amorphous oxide of In and Zn in the atomic ratio 1:1, In atom (bonded to 5 O; 3.68 Å from the defect) at interstitial H (charge +1; as a hydroxyl; nearest metals In at 2.6 Å, Zn at 2.6 Å, In at 2.6 Å, In at 2.7 Å and In at 3.2 Å) by r²SCAN (remark: not checked against measurements; a learned potential made the glass; without the cell's charged background, about 0.2 eV higher per unit of positive charge; with the core hole its sign may differ) -> initial-state In 1s core-level binding energy shift relative to the In average in the defect-free film 0.17 eV, initial-state In 1s core-level shift (CLS) from the same atom's binding energy in the pristine structure -0.18 eV
amorphous In-Ga oxide (In:Ga = 3:1), In atom (neighbours O at 2.07, 2.12, 2.17, 2.28, 2.29 and 2.39 Å; nearest metal In at 3.20 Å), defect-free, quenched sample 8 by r²SCAN (remark: not checked against measurements; a learned potential made the glass) -> initial-state In 1s core-level binding energy shift relative to the In average in the defect-free film -0.19 eV
amorphous InGaZnO4 of low density (4.75 g/cm³), In atom (bonded to 5 O; 3.94 Å from the defect) at interstitial H (charge -1; as a hydroxyl; nearest metals In at 2.5 Å, Zn at 2.7 Å, Zn at 2.7 Å, In at 3.6 Å and Ga at 3.6 Å) by r²SCAN (remark: not checked against measurements; a learned potential made the glass; metals trap two of the electrons, and in HSE06 such forms are almost never as stable as charge +1; without the cell's charged background, about 0.2 eV higher per unit of positive charge; with the core hole its sign may differ) -> initial-state In 1s core-level binding energy shift relative to the In average in the defect-free film -0.40 eV, initial-state In 1s core-level shift (CLS) from the same atom's binding energy in the pristine structure -0.13 eV
amorphous oxide of In and Zn in the atomic ratio 5:1, In atom (bonded to 6 O; 2.80 Å from the defect) at interstitial H (charge -1; as H on metal; nearest metals In at 1.8 Å, In at 2.1 Å, In at 2.8 Å, In at 3.1 Å and In at 3.2 Å) by r²SCAN (remark: not checked against measurements; a learned potential made the glass; usually not the lowest form at this charge; without the cell's charged background, about 0.2 eV higher per unit of positive charge; with the core hole its sign may differ) -> initial-state In 1s core-level binding energy shift relative to the In average in the defect-free film -0.44 eV, initial-state In 1s core-level shift (CLS) from the same atom's binding energy in the pristine structure -0.11 eV